First-principles data

| Formula | Space group | Functional | Linear birefringence | Refraction index |
|---|---|---|---|---|
| La2O2(O2) | #2 | r2SCAN, of the electrons alone, at long wavelengths | 0.132 | 1.908 |